Calculated properties

tetragonal Sn2ScLa9 [No. 123] by LDA -> near-Fermi-level density of states (DOS, window half-width ≈ 0.4 eV) 1.233 states/eV per atom
Zr5AlSn2 [C2/c], neutral Zr interstitial, 32-atom cell by PBEsol -> near-Fermi-level density of states (DOS, window half-width ≈ 0.4 eV) 0.826 states/eV per atom
hexagonal AlV3Nb2 [No. 194], (10-10) slab, 12.7 Å thick film by r²SCAN -> average nearest-neighbour interatomic distance 2.527 Å, separation of the film's two opposite outermost atomic planes 11.53 Å, minimum atomic pair distance r_min 1.841 Å
tetragonal In5S8 [No. 119], neutral vacant sulfur site (Va_S) (3-fold site), 26 atoms per supercell by HSE06 -> near-Fermi-level density of states (DOS, window half-width ≈ 0.4 eV) 0.002 states/eV per atom
SrGeN2 [P21/c], neutral Ge interstitial, 32-atom cell, from the pure elements by MS2 (remark: doubtful: it includes the strain energy of another functional's geometry) -> E_form 4.16 eV
TiNiGe2 [P4/nmm] by HSE06 (remark: doubtful: it includes the strain energy of another functional's geometry) -> enthalpy of formation -0.45 eV per atom
orthorhombic Pd3PtLa4 [No. 25] by PET-MAD-S 1.6 (machine-learned potential) -> bulk modulus B 59 GPa
orthorhombic Pd3V5Ti [No. 42] by r²SCAN -> theoretical density 8.044 g/cm^3, average nearest-neighbour interatomic distance 2.549 Å, cell length a 4.337 Å, cell parameter along the b axis 12.95 Å, c-axis length 9.141 Å, average distance d_avg from Ti to the 14 nearest atoms 2.821 Å
antifluorite Li2S, neutral vacant lithium site (Va_Li), 48-site supercell, μ_S at the S-rich limit by r²SCAN -> E_form 1.39 eV
tetragonal Sn2Ag2La [No. 139] by r²SCAN -> near-Fermi-level density of states (DOS, window half-width ≈ 0.2 eV) 0.253 states/eV per atom
cubic Ni4AuZr [No. 216] by EAM (force field) -> bulk modulus B 167 GPa
monoclinic As2Se3 [No. 12], isolated sheet, 2L by rev-vdW-DF2 -> electron affinity χ 4.68 eV
cubic Rh7Cr [No. 225] by r²SCAN+rVV10 -> near-Fermi-level density of states (DOS, window half-width ≈ 0.4 eV) 1.078 states/eV per atom, spin polarization near EF 15.37 %, largest single-site spin moment (m_max) 2.952 Bohr magnetons
triclinic Ni2Pt2Fe3 [No. 2] by MACE-MPA-0 (machine-learned potential) -> cell volume per atom 13.0 Å3/atom
In3GaPAs3 [P3m1], (11-20) surface, 8.4 Å film by r²SCAN -> calculated band gap 1.59 eV
tetragonal Y4La3CaC16 [No. 107] by PET-OMAD-S (machine-learned potential) -> cell volume per atom 14.9 Å3/atom
NaSr2Ta3O9 [P-3m1], neutral Na-on-Ta antisite (site 1 of 2), 45-atom cell, from the pure elements by PBEsol -> E_form 0.63 eV
cubic CdS [No. 216], scandium on the cadmium site (Sc_Cd), on 1 of 16 sublattice sites by PET-MAD-S 1.6 (machine-learned potential) -> ΔE_sub -2.65 eV
monoclinic Ni3Sb2As2 [No. 14], (010) slab, 12.7 Å thick film by BEEF-vdW -> near-Fermi-level density of states (DOS, window half-width ≈ 0.2 eV) 0.609 states/eV per atom
tetragonal Al3Cu2Rh [No. 123], lead on the aluminum site (Pb_Al) (next to 6 Al, 4 Cu and 4 Rh), on 1 of 12 sublattice sites by HSE06 -> near-Fermi-level density of states (DOS, window half-width ≈ 0.4 eV) 0.287 states/eV per atom
tetragonal VLi2F6 [No. 136], neutral vacant lithium site (Va_Li), 36 atoms per supercell by PBEsol -> net spin magnetisation per cell 3 Bohr magnetons, largest single-site spin moment (m_max) 0.746 Bohr magnetons
In2GaAlP2As2 [C2] by SevenNet-0 (machine-learned potential) -> bulk modulus B 61 GPa
V2WMoS8 [P-6m2], neutral Li interstitial, 36-atom cell by optPBE-vdW -> near-Fermi-level density of states (DOS, window half-width ≈ 0.4 eV) 0.325 states/eV per atom, spin polarization near EF -12.06 %, net spin magnetisation per cell 2.43 Bohr magnetons, largest single-site spin moment (m_max) 0.698 Bohr magnetons
monoclinic WFe3B4 [No. 7] by r²SCAN -> average distance d_avg from W to the 7 nearest atoms 2.245 Å, average distance d_avg from Fe to the 7 nearest atoms 2.224 Å